{"formula": "aqueous species WO₂(C₂HO₄)(C₂O₄)(OH)²⁻", "case": "distorted octahedral, singlet, ligand bound by 3 carboxyl O, protonated at carboxyl O; ligand, in any protonation state: oxalate", "xc": "ωB97M-V/SMD//B3LYP-D4 with no outer waters", "HOMO energy [eV]": -10.092, "LUMO energy (may be a diffuse state) [eV]": 0.516, "continuum solvation energy [kJ/mol]": -709.2, "dipole moment (about the center of mass) [D]": 9.85}
{"formula": "aqueous [Pd(C10H12N2O8)]²⁻", "case": "square planar, singlet, ligand bound by 2 amine N and 2 carboxyl O; ligand, in any protonation state: ethylenediaminetetraacetate", "xc": "ωB97M-V/SMD//B3LYP-D4 with no outer waters", "HOMO energy [eV]": -9.115, "LUMO energy (may be a diffuse state) [eV]": 0.390, "continuum solvation energy [kJ/mol]": -727.4, "dipole moment (about the center of mass) [D]": 11.27}